Simulation summary

When CaNiIn4 (space group Cmcm) is calculated with r2SCAN with spin–orbit coupling (remark: not checked against measurements), the product ρλ of resistivity and mean free path (constant mean free path, along a) is 12.4 ×10⁻¹⁶ Ω m², the product ρλ of resistivity and mean free path (constant mean free path, along b) is 22.0 ×10⁻¹⁶ Ω m², the product ρλ of resistivity and mean free path (constant mean free path, along c) is 17.4 ×10⁻¹⁶ Ω m² and the product ρλ of resistivity and mean free path (constant mean free path, averaged over directions) is 16.3 ×10⁻¹⁶ Ω m².

When a beryllium-on-silicon substitution next to a boron-on-silicon substitution in 4H-carborundum (space group P63mc) (4H polytype, charge 0, spin 1/2, on the hexagonal site of Si and the hexagonal site of Si, about C1 symmetry, nucleus: Si with 4 C at 1.86 to 1.93 Å, 1.86 Å from the atom with the most spin) is calculated with r2SCAN on HSE06 geometries (remark: the cell is far too small for this state), the net spin on the atom (in its Voronoi cell) is 0.001 electrons.

When the displacement of 2 H2O from [Pb(C2H3N3)(H2O)5]²⁺(aq) by C2H3N3(aq) to form [Pb(C2H3N3)2(H2O)3]²⁺(aq) (ligand, in any protonation state: 1,2,4-triazole) is calculated with ωB97M-V/SMD//B3LYP-D4 with 12 explicit outer waters (remark: this method missed its lab check; the method's mean absolute error on like measurements is 2.5 log units), the log10 of the binding constant at 25 °C is -1.2 and the standard Gibbs energy of reaction at 25 °C is 6.6 kJ/mol.

We ran r2SCAN meta-GGA on an O atom (bonded to 1 In and 2 Ga; 3.00 Å from the defect) at an O vacancy (charge 0; the missing O was bonded to 2 In and 1 Ga; nearest metals In at 1.8 Å, Ga at 1.8 Å, In at 2.5 Å, Ga at 3.6 Å and Ga at 3.6 Å) in non-crystalline In-Ga oxide of metal composition In:Ga = 1:2 (remark: such values missed their lab check; a learned potential made the glass) and found that its quadrupole coupling C_Q of ¹⁷O is 6.32 MHz and its field-gradient asymmetry η is 0.40.

We ran transition-state theory on RPBE with r2SCAN+rVV10's prefactor on a single H adatom on bare WC(0001), ending in W (remark: the same calculation in r2SCAN+rVV10 missed its lab check on barriers) and found that its rate per path of hopping in the easiest direction (25 °C) is 3.5e+07 s⁻¹, its rate per path of hopping in the easiest direction (100 °C) is 4.9e+08 s⁻¹, its rate per path of hopping in the easiest direction (250 °C) is 1e+10 s⁻¹ and its rate per path of hopping in the easiest direction (400 °C) is 5.6e+10 s⁻¹.

When cubic BN (F-43m) with S on 6.25% of the N sites (5.3×10²¹ cm⁻³) (periodic array of neutral dopants, at the undoped r2SCAN lattice, no spin-orbit coupling) is calculated with r2SCAN meta-GGA (remark: the same calculation in HSE06 missed its lab check), the optical effective mass of the electrons is 0.512 m_e and the unscreened plasma energy is 3.78 eV.

We ran r2SCAN+rVV10 on rev-vdW-DF2 geometries on an ordered monolayer of the phosphonic acid C6H7O3P (R-PO(OH)2 → RPO3* + H2, R = phenyl) on bare (110)-oriented tantalum surface (molecules packed at 5.21 per nm², 2 to a cell) (remark: not checked against measurements) and found that its reaction energy per molecule (from the uncoated surface and the gas, negative if favourable) is -4.34 eV and its work function of the uncoated surface is 5.02 eV.

When a lattice In atom given an initial recoil energy in cubic indium(III) phosphide (InP) (space group F-43m) (E_recoil = 15.7 eV, single run, T = 0 K, N = 144 atoms, CN = 4 (P), PKA direction [0.27 -0.77 1], 48° off the PKA→P bond vector, impact parameter b = 1.0 Å to In 4.0 Å ahead) is calculated with r2SCAN molecular dynamics, the distance of the struck atom from its site (at 7.4 fs) is 0.38 Å, the distance of the struck atom from its site (at 11.87 fs) is 0.60 Å, the distance of the struck atom from its site (at 16.47 fs) is 0.82 Å, the distance of the struck atom from its site (at 23.66 fs) is 1.16 Å, the distance of the struck atom from its site (at 33.8 fs) is 1.60 Å and the distance of the struck atom from its site (at 50.74 fs) is 2.26 Å.

We ran RPBE//rev-vdW-DF2 on CH2CH2I on Ir(111) with 1.9 hfac nm⁻² preadsorbed (1.61 nm² cell, hfac: hexafluoroacetylacetonate) (remark: the same calculation in rev-vdW-DF2 missed its lab check on clean surfaces; the clean surface's cell may differ in width) and found that its change in adsorption energy from the clean surface (positive if weaker) is 0.60 eV.

When the Ni(001)/Pca2_1-Hf0.5Zr0.5O2(001)/Ni(001) junction in short circuit (4 cation planes thick, ordered alloy, fcc Ni strained to fit the film, abrupt single-domain model, polarization relative to cubic fluorite, at the interface P points toward) is calculated with r2SCAN+rVV10 (remark: not checked against measurements), the areal density of contacts from the film's Zr to the electrode's Ni is 20.8 per nm², the shortest length of contacts from the film's Zr to the electrode's Ni is 2.55 Å and the mean length of contacts from the film's Zr to the electrode's Ni is 3.12 Å.

When the reaction OH* + H* → H2O(g) (recombinative desorption) at an adatom and the nearest rest atom (N-H and In-OH) on (0001)-oriented InN with a surface that is 2×2 reconstructed with N adatoms and otherwise covered by adsorbed hydrogen (1.30 nm² surface cell) is calculated with HSE06-D3(BJ)//r2SCAN+rVV10 (remark: not checked against measurements), the reaction energy (to the adsorbed products, before desorption) is 2.43 eV.

We ran r2SCAN ΔSCF on r2SCAN+rVV10 geometries on a surface O atom (bonded to 2 Ta, and to Ti of the adsorbate; 2.6 Å below the adsorbate-free surface's top heavy atom) beside the adsorbed product of the step O-H* + Ti(OiPr)4 → O-Ti(OiPr)3* + iPrOH on amorphous Ta2O5 bearing 4.7 OH groups per square nanometer (areal coverage of 0.79 per square nanometer) (remark: its lab check passed, but had no case like this; one small patch, and a learned potential made the glass; the surface is metastable, as it has a lower form; the product may have lower forms) and found that its core-level O 1s binding energy (from the vacuum level of the adsorbate-free surface, calibrated to one measured line) is 535.55 eV, its core-level O 1s binding-energy shift (relative to the substrate's own line) is 0.32 eV, its initial-state part of the O 1s shift (relative to the substrate's own line) is 0.31 eV and its final-state (screening) part of the O 1s shift (relative to the substrate's own line) is 0.01 eV.

We ran RPBE on Si solute atom in the Σ9 (114)/[1-10] symmetric tilt GB of face-centred cubic Cu (one solute per 1.08 nm² of boundary area) (remark: the same calculation in r2SCAN missed its lab check) and found that its segregation energy from a substitutional site in bulk Cu (negative if bound) (most stable site) is -0.09 eV.

When adsorbed Al(CH3)3 splitting into adsorbed Al(CH3)2 and adsorbed CH3 on the Al-terminated (110) facet of Al3Ta, precovered with 3.6 N(CH3)2 nm⁻² (surface cell area 1.4 nm²) is calculated with optB88-vdW//rev-vdW-DF2 (remark: this method puts whole depositions too far uphill; it may split as it lands; the layer rearranges into a higher form than its reference, and a lower one may exist), the reaction energy (each species adsorbed separately) is -0.13 eV.

When a Ga atom (bonded to 6 O; 3.85 Å from the defect) at interstitial H (charge -1; as H on metal; nearest metals In at 1.8 Å, In at 2.1 Å, In at 2.3 Å, In at 2.8 Å and In at 3.5 Å) in non-crystalline In-Ga oxide of metal composition In:Ga = 3:1 is calculated with LAK on r2SCAN geometries (remark: such values missed their lab check; a learned potential made the glass; usually not the lowest form at this charge), the quadrupole coupling C_Q of ⁷¹Ga is 11.1 MHz.

When AlI3 adsorbed on Al/Sc-terminated Al3Sc(111) precovered with 7.7 Br per nm² (1.16 nm² cell) is calculated with rev-vdW-DF2 (remark: this method missed its lab check on clean surfaces), the adsorption energy (negative if bound) is -0.68 eV.

When the product complex of the gas-phase ligand exchange Zr(N(CH3)2)4 + SiH2Cl2 → Zr(N(CH3)2)3Cl + SiH2ClN(CH3)2 (S = 0) is calculated with r2SCAN-D4//ωB97X-D3(BJ) (remark: not checked against measurements), the enthalpy at 298 K relative to the separated reactants is -132.1 kJ/mol.

When the reaction AlH2(N(CH3)2)* → AlH(N(CH3)2)* + H* on Al/Cu-terminated η2-CuAl(001) (axes b < c < a) is calculated with rev-vdW-DF2 (remark: this method puts whole depositions too far uphill), the reaction energy (each species adsorbed separately) is 0.18 eV.

When a Ga atom (neighbours O at 1.81, 1.88 and 1.97 Å; H at 1.56 Å; nearest metal Ga at 2.77 Å; 1.56 Å from the defect) at an O vacancy holding one H (charge -1; as H on metal; the missing O was bonded to 1 In and 2 Ga; nearest metals Ga at 2.0 Å, Ga at 2.2 Å, In at 2.3 Å, In at 2.8 Å and In at 3.5 Å) in non-crystalline In-Ga oxide of metal composition In:Ga = 1:1 is calculated with HSE06 ΔSCF on r2SCAN geometries (remark: not checked against measurements; a learned potential made the glass; metals trap two of the electrons, and in HSE06 such forms are almost never as stable as charge +1; includes a lasting rearrangement of the glass; without the cell's charged background, about 0.2 eV higher per unit of positive charge), the core-level Ga 2p binding-energy shift (relative to its element's mean in the defect-free film) is 0.40 eV.

When the lithium interstitial next to a tin-on-hafnium substitution in monoclinic hafnium dioxide (space group P21/c) (charge 0, spin 1/2, about C1 symmetry, nucleus: O with 3 Hf at 2.15 to 2.23 Å and 1 Sn at 2.17 Å, 2.17 Å from the atom with the most spin) is calculated with HSE06 hybrid DFT (remark: this charge is never the stable one), the net p spin on the atom (in its PAW sphere) is 0.049 electrons.

When an N vacancy with added H near the interface of SiO2 on the polar faces of GaN (3.9 Å into the GaN from interface 1, the Ga face, (0001), of GaN against SiO2) is calculated with HSE06 hybrid DFT (remark: one site in one model), the net spin moment (charge state 0) is 0.00 μB, the length of the H atom's shortest bond, to Ga (charge state 0) is 1.657 Å and the intrinsic atomic orbital (IAO) charge of the H atom (charge state 0) is -0.18 e.

When the reaction Si3H8* → SiH3SiH2* + SiH3* on Ni-terminated δ-Ni2Si(100) (axes b < a < c) precovered with 5.7 Cl per nm² (1.05 nm² cell) is calculated with r2SCAN+rVV10//rev-vdW-DF2 (remark: the same calculation in rev-vdW-DF2 missed its lab check on clean surfaces' barriers; the layer rearranges into a higher form than its reference, and a lower one may exist; an adsorbate has partly split; only an estimate, as no saddle converged), the reverse activation barrier from the separately adsorbed products is 2.60 eV.

We ran harmonic transition-state theory on optB88-vdW//rev-vdW-DF2 on HCHO(a) → CH2(a) + O(a) on the Rh(111) surface with a preadsorbed chlorine density of 6.0 atoms/nm² (surface cell area 1.01 nm²) (remark: the same calculation in rev-vdW-DF2 missed its lab check on clean surfaces' barriers) and found that its log10 of the forward rate constant in s⁻¹ (200 °C) is -1.3, its log10 of the forward rate constant in s⁻¹ (300 °C) is 1.0, its log10 of the forward rate constant in s⁻¹ (400 °C) is 2.7, its log10 of the backward rate constant in s⁻¹ (300 °C, per site at unit coverages) is 3.7 and its log10 of the reaction probability per collision from the gas (300 °C, if the layer doesn't block it) is -9.4.

When an extra B atom in amorphous Ru50Ti50 (relaxed from the largest voids, mean over sites) is calculated with r2SCAN meta-GGA (remark: a learned potential made the glass), the Bader charge of B (at rest) is -1.05 e, the Bader volume of B (at rest) is 10.9 Å³, the magnetic moment of B (at rest) is 0 μB and the distance from B to its nearest atom (at rest) is 2.13 Å.